DFT results

Within r²SCAN+rVV10, RbBiZn2Br8 (space group #148) is found to have an ab-plane hole mass of 3.5 m_e. Within r²SCAN+rVV10, TlIn2PaCl8 (space group #10) is found to have a m_h at 3° to the (001) plane normal of 3.1 m_e, a hole eff. mass (b direction) of 5.7 m_e and a hole effective mass at 3° from the a axis of 20 m_e. C10H20ClNO3 (space group #9) was studied in r²SCAN+rVV10, where its hole effective mass at 7 degrees from the direction perpendicular to the bc plane equals 8.1 m_e, its hole eff. mass (b direction) equals 17 m_e and its effective hole mass along a direction tilted 7° from the c axis equals 38 m_e. Within r²SCAN, SrZnCr2O8 (space group #148) is found to have an ab-plane hole mass of 2.9 m_e and a hole effective mass along the c axis of 32 m_e. Sb2P5O16 (space group Pc) was studied in r²SCAN, where its hole eff. mass (b direction) equals 3.3 m_e and its hole effective mass at 18 degrees from the direction perpendicular to the bc plane equals 7.1 m_e. Within r²SCAN, YAgCdF6 (space group #102) is found to have an ab-plane hole mass of 4.7 m_e. C8H15NO2 (space group #2) was studied in r²SCAN+rVV10, where its hole eff. mass (6° from [1−10]) equals 7.2 m_e and its hole eff. mass (18° from [110]) equals 37 m_e. Within r²SCAN, Na4Ag2BiAs (space group #38) is found to have an a-axis hole effective mass of 0.40 m_e, a hole eff. mass (b direction) of 0.53 m_e and a hole effective mass along the c axis of 1.5 m_e. Within r²SCAN, Na4Pm3TbS8 (space group #166) is found to have an ab-plane hole mass of 1.6 m_e and a hole effective mass along the c axis of 1.1 m_e. Within r²SCAN+rVV10, GaS2 (space group #2) is found to have a hole effective mass at 6° from the a axis of 1.7 m_e, a m_h at 18° to the (001) plane normal of 3.4 m_e and an effective hole mass along a direction 22 degrees from the crystallographic b axis of 5.3 m_e. Within r²SCAN, K2In2GeO6 (space group #12) is found to have a hole eff. mass (b direction) of 1.6 m_e, a hole effective mass at 7° from the a axis of 6.0 m_e and a m_h at 7° to the (001) plane normal of 26 m_e. Within r²SCAN, Sr6N3Br2Cl (space group #164) is found to have an ab-plane hole mass of 11 m_e. Within r²SCAN, Na6RhF12 (space group #2) is found to have a m_h at 23° to the (001) plane normal of 5.0 m_e and a hole effective mass at 12° from the a axis of 33 m_e. KMgP3O9 (space group R3) was studied in r²SCAN, where its ab-plane hole mass equals 17 m_e and its hole effective mass along the c axis equals 34 m_e. Within r²SCAN+U, K2MnP2O7 (space group P21/c) is found to have a hole effective mass along the c axis of 11 m_e and a hole eff. mass (b direction) of 34 m_e. RbHg2MnCl8 (space group P-1) was studied in r²SCAN+U+rVV10, where its hole eff. mass (15° from [110]) equals 3.5 m_e, its m_h at 19° to the (001) plane normal equals 7.4 m_e and its hole eff. mass (18° from [1−10]) equals 24 m_e. ScInSnBr6 (space group #149) was studied in r²SCAN+rVV10, where its ab-plane hole mass equals 1.0 m_e and its hole effective mass along the c axis equals 3.3 m_e. Within r²SCAN, Sr(HF2)2 (space group #70) is found to have a hole eff. mass (b direction) of 5.3 m_e, an a-axis hole effective mass of 13 m_e and a hole effective mass along the c axis of 20 m_e. MgZn2Ti3O8 (space group #12) was studied in r²SCAN+U, where its hole effective mass along the c axis equals 5.3 m_e, its hole eff. mass (b direction) equals 7.8 m_e and its m_h* normal to the bc plane equals 22 m_e. β-AgI (space group #186) was studied in r²SCAN+rVV10, where its ab-plane hole mass equals 0.96 m_e and its hole effective mass along the c axis equals 1.4 m_e. Within r²SCAN, Na3Pu3TeS8 (space group #166) is found to have an ab-plane hole mass of 45 m_e. Ca2(PO4)Br (space group #57) was studied in r²SCAN, where its hole eff. mass (b direction) equals 0.42 m_e. LuBiO4 (space group P2/c) was studied in r²SCAN, where its hole effective mass at 28° from the a axis equals 1.6 m_e, its m_h at 28° to the (001) plane normal equals 3.0 m_e and its hole eff. mass (b direction) equals 10 m_e. NaMgTeI (space group #156) was studied in r²SCAN+rVV10, where its ab-plane hole mass equals 0.79 m_e and its hole effective mass along the c axis equals 9.9 m_e.